{"formula": "Ga4Al2AsSb5", "sg": "P1", "case": "neutral Sb vacancy (site 5 of 5), 36-atom cell", "xc": "TM", "calculated electronic gap between occupied and empty levels [eV]": 0.000}
{"formula": "SnGe5", "sg": "Cm, no. 8", "case": "neutral vacant Sn site (site 2 of 2), 36-atom cell", "xc": "r2SCAN", "calculated electronic gap between occupied and empty levels [eV]": 0.000}
{"formula": "Mg2Cd3HgTe6", "sg": "P3m1, no. 156", "case": "In substituting for Hg, 1 in 4", "xc": "DSH", "calculated electronic gap between occupied and empty levels [eV]": 0.000}
{"formula": "cristobalite-type germania", "sg": "P4_12_12, no. 92", "case": "Pt substituting for Ge, 1 in 8", "xc": "GW (G0W0 from r²SCAN)", "calculated electronic gap between occupied and empty levels [eV]": 2.606}
{"formula": "ZrSnS2Se2", "sg": "P-1", "case": "Ga substituting for Sn, 1 in 4", "xc": "HSE06+D3(BJ)", "calculated electronic gap between occupied and empty levels [eV]": 0.000}
{"formula": "ordered Rb0.5K0.5SnBi", "sg": "P3m1, no. 156", "case": "neutral native Bi interstitial, 24-atom cell", "xc": "BLYP", "calculated electronic gap between occupied and empty levels [eV]": 0.000}
{"formula": "ordered HfSnS1.5Se2.5", "sg": "P3m1, no. 156", "case": "Br substituting for Se (site 3 of 5), 1 in 15", "xc": "DD-PBE0", "calculated electronic gap between occupied and empty levels [eV]": 0.000}
{"formula": "La3Y6In9Bi2Te16", "sg": "P1, no. 1", "case": "close pair", "xc": "LDA", "calculated electronic gap between occupied and empty levels [eV]": 0.000}
{"formula": "Cs3Li3Fe3AsS5", "sg": "P1", "case": "far pair", "xc": "PBEsol0", "calculated electronic gap between occupied and empty levels [eV]": 1.701, "net magnetic moment of the simulation cell (spin only) [μ_B]": 26, "maximum site-projected spin moment [μ_B]": 3.639}
{"formula": "La2ScFeO6", "sg": "P-1, no. 2", "case": "neutral vacant La site, 30-atom cell", "xc": "HSEsol", "remark": "not the ground state", "calculated electronic gap between occupied and empty levels [eV]": 1.402, "net magnetic moment of the simulation cell (spin only) [μ_B]": 12, "maximum site-projected spin moment [μ_B]": 3.432}
{"formula": "pyrite-type lead dioxide", "case": "Sc substituting for Pb, 1 in 8", "xc": "r2SCAN", "calculated electronic gap between occupied and empty levels [eV]": 0.000}
{"formula": "LiLa2RuO6", "sg": "P21/c", "case": "neutral H interstitial, 40-atom cell", "xc": "HSE06", "remark": "not the ground state", "calculated electronic gap between occupied and empty levels [eV]": 1.132, "net magnetic moment of the simulation cell (spin only) [μ_B]": 11, "maximum site-projected spin moment [μ_B]": 1.826}
{"formula": "K4CdBi2", "sg": "R-3m, no. 166", "case": "neutral vacant Cd site, 28-atom cell", "xc": "PBEsol", "calculated electronic gap between occupied and empty levels [eV]": 0.000}
{"formula": "In5AlP4Sb2", "sg": "Pmm2", "xc": "SOGGA", "calculated electronic gap between occupied and empty levels [eV]": 0.017}
{"formula": "K2RuF2Cl4", "sg": "C2/m, no. 12", "xc": "HSE12", "calculated electronic gap between occupied and empty levels [eV]": 2.859, "maximum site-projected spin moment [μ_B]": 1.372}
{"formula": "SnGe5S3Te3", "sg": "P1, no. 1", "xc": "PBEsol", "calculated electronic gap between occupied and empty levels [eV]": 0.126}
{"formula": "CsRbHOCl", "sg": "Cm", "case": "neutral H vacancy, 30-atom cell", "xc": "HSEsol", "calculated electronic gap between occupied and empty levels [eV]": 3.266, "net magnetic moment of the simulation cell (spin only) [μ_B]": 1, "maximum site-projected spin moment [μ_B]": 0.750}
{"formula": "Si8Ge5Sn3", "sg": "P3m1", "case": "neutral Si-on-Ge antisite (site 5 of 5), 64-atom cell", "xc": "rev-vdW-DF2", "calculated electronic gap between occupied and empty levels [eV]": 0.000}
{"formula": "Ga4Al3AsSb6", "sg": "P1", "case": "neutral Ga vacancy (site 3 of 4), 42-atom cell", "xc": "r2SCAN", "remark": "doubtful: the moment doesn't fit the electron count, so bands are partly filled on this k-mesh", "calculated electronic gap between occupied and empty levels [eV]": 0.000}
{"formula": "ordered Ga0.625Al0.375P0.625As0.375", "sg": "P1, no. 1", "case": "neutral vacant Ga site (site 3 of 5), 32-atom cell", "xc": "MS-PBEl", "remark": "doubtful: the moment doesn't fit the electron count, so bands are partly filled on this k-mesh", "calculated electronic gap between occupied and empty levels [eV]": 0.000}
{"formula": "RbK2LaI6", "sg": "R3, no. 146", "case": "neutral antisite La on the K sublattice (site 1 of 2), 30-atom cell", "xc": "r2SCAN", "calculated electronic gap between occupied and empty levels [eV]": 0.058}
{"formula": "Sr2ZnSb2", "sg": "Ibam", "case": "Te substituting for Sb, 1 in 12", "xc": "optB88-vdW", "calculated electronic gap between occupied and empty levels [eV]": 0.000}
{"formula": "MgCd5Te6", "sg": "P-4m2", "case": "neutral Cd interstitial, 24-atom cell", "xc": "PBEsol", "calculated electronic gap between occupied and empty levels [eV]": 0.000}
{"formula": "natrochalcite-type NaH3Co2Mo2O10", "case": "Ga substituting for Co, 1 in 4", "xc": "WC", "calculated electronic gap between occupied and empty levels [eV]": 0.000}
{"formula": "stannite BeCu2SnS4", "case": "Cl substituting for S, 1 in 16", "xc": "LDA", "calculated electronic gap between occupied and empty levels [eV]": 0.000}
{"formula": "magnesium acetylide", "sg": "P4_2/mnm, no. 136", "case": "Ge substituting for Mg, 1 in 16", "xc": "r²SCAN+SOC", "calculated electronic gap between occupied and empty levels [eV]": 1.350}
{"formula": "SC16 GaAs", "sg": "Pa-3", "case": "Fe substituting for Ga, 1 in 16", "xc": "B1WC", "remark": "doubtful: the moment doesn't fit the electron count, so bands are partly filled on this k-mesh", "calculated electronic gap between occupied and empty levels [eV]": 0.000, "net magnetic moment of the simulation cell (spin only) [μ_B]": 4.747, "maximum site-projected spin moment [μ_B]": 3.549}
{"formula": "ordered Mg0.25Zn0.75S", "sg": "I-42m, no. 121", "case": "Se substituting for S, 1 in 16", "xc": "HSE06", "calculated electronic gap between occupied and empty levels [eV]": 3.540}
{"formula": "pyrite-type SiN2", "case": "vanadium substituting for Si, 1 in 16", "xc": "HSE06", "calculated electronic gap between occupied and empty levels [eV]": 2.285, "net magnetic moment of the simulation cell (spin only) [μ_B]": 1, "maximum site-projected spin moment [μ_B]": 1.009}
{"formula": "CaTi2O4-type magnesium aluminate", "case": "Sb substituting for Mg, 1 in 10", "xc": "evGW0@r²SCAN", "calculated electronic gap between occupied and empty levels [eV]": 3.038}
{"formula": "ordered Ge0.75Si0.25", "sg": "P-1, no. 2", "case": "neutral vacant Ge site (site 2 of 6), 32-atom cell", "xc": "PBEsol", "remark": "doubtful: it relaxed to a cell whose proportions differ from the given one's by over 8%", "calculated electronic gap between occupied and empty levels [eV]": 0.000}
{"formula": "SrRh2P2", "sg": "P3221", "case": "neutral Rh interstitial, 30-atom cell", "xc": "HSE06", "calculated electronic gap between occupied and empty levels [eV]": 0.000}